rhombohedral Sc8P3Te4S [R-3m] by r2SCAN => optical reflectivity R at 450 nm 29 %, optical reflectivity R at 550 nm 31 %, optical reflectivity R at 633 nm 36 %, optical reflectivity R at 650 nm 37 %
tetragonal Mg2IrAu [P4/mmm] by r2SCAN => ħω_p 5.55 eV, root-mean-square Fermi velocity 9.44 ×10⁵ m/s, ρλ 15.9 ×10⁻¹⁶ Ω m², minimum plasma energy ħω_p 5.29 eV, maximum plasma frequency 6.02 eV, ρλ product along the best axis 15.4 ×10⁻¹⁶ Ω m²
trigonal V3Mn8Al [P3m1] by r2SCAN => shortest Mn–Mn distance 2.35 Å, dNN(V–Mn) 2.67 Å, dNN(Mn–Al) 2.74 Å
SrPt4Bi12 [Im-3] by r²SCAN+rVV10 => real part of the dielectric function at 633 nm -6.4, imaginary part of the dielectric function at 633 nm 24